Task: estimate the RPBE + transition-state theory with r2SCAN vibrations result for interstitial Ti in Al2Ti in Cmmm (with the a axis shorter than b) (remark: the same calculation in r2SCAN missed its lab check on diffusion in compounds; a lower path may exist).
Answer: base-10 logarithm of the b-axis defect diffusivity in cm²/s at 300 °C -18.9

Q: What does PBEsol + transition-state theory with r2SCAN vibrations give for a single Ca vacancy at the Ca-terminated (111) surface of C15 Al2Ca (surface atoms displaced to the lowest-energy structure found in the as-cut cell) (remark: the same calculation in r2SCAN missed its lab check on pure metals' adatoms; this form of the face wouldn't be stable in equilibrium)?
A: The log10[D_defect (cm²/s)] at T = 300 °C is -6.8, the log10 of the surface mass-transport diffusivity δD (cm³/s) at 100 °C, stoichiometric crystal is -21.9, the log10 of the surface mass-transport diffusivity δD (cm³/s) at 300 °C, stoichiometric crystal is -18.2 and the log10 of the surface mass-transport diffusivity δD (cm³/s) at 400 °C, stoichiometric crystal is -17.1.

Q: What does r2SCAN + transition-state theory with r2SCAN vibrations give for a surface Rh vacancy on Rh/Si-terminated RhSi(101) (MnP structure) (surface atoms displaced to the lowest-energy structure found in the as-cut cell) (remark: this method missed its lab check on pure metals' adatoms; a lower path may exist)?
A: The log10 of the defect diffusion coefficient in cm²/s at 300 °C perpendicular to [010] is -24.0, the common logarithm of the surface mass-transport product δD (cm³/s) across [010] in stoichiometric material at 100 °C is -60.5, the common logarithm of the surface mass-transport product δD (cm³/s) across [010] in stoichiometric material at 300 °C is -42.3 and the common logarithm of the surface mass-transport product δD (cm³/s) across [010] in stoichiometric material at 400 °C is -37.2.

Q: What does PBEsol + transition-state theory with r2SCAN vibrations give for a surface Ni vacancy on Ni/Si-terminated NiSi(010) (MnP structure) (without surface reconstruction) (remark: the same calculation in r2SCAN missed its lab check on pure metals' adatoms; its lowest form is Si vacancy plus Ni vacancy plus Si on Ni's site plus Ni adatom; a lower path may exist; a lower form of the defect may exist; this ideal face wouldn't be stable in equilibrium)?
A: The log10 of the defect diffusion coefficient along [100] in cm²/s at 300 °C is -6.2, the base-10 logarithm of the surface mass-transport coefficient δD in cm³ s⁻¹ in the [100] direction at 100 °C, stoichiometric material is -20.4, the base-10 logarithm of the surface mass-transport coefficient δD in cm³ s⁻¹ in the [100] direction at 300 °C, stoichiometric material is -16.3 and the base-10 logarithm of the surface mass-transport coefficient δD in cm³ s⁻¹ in the [100] direction at 400 °C, stoichiometric material is -15.1.

Q: What does r2SCAN + transition-state theory with r2SCAN vibrations give for the Si vacancy on the Si/Ti-terminated (001) surface of C49 TiSi2 (without surface reconstruction) (remark: this method missed its lab check on pure metals' adatoms; this ideal face wouldn't be stable in equilibrium)?
A: The log10 of the defect diffusion coefficient in cm²/s at 300 °C perpendicular to [100] is -19.9, the common logarithm of the surface mass-transport product δD (cm³/s) across [100] in stoichiometric material at 100 °C is -50.5, the common logarithm of the surface mass-transport product δD (cm³/s) across [100] in stoichiometric material at 300 °C is -36.0 and the common logarithm of the surface mass-transport product δD (cm³/s) across [100] in stoichiometric material at 400 °C is -32.0.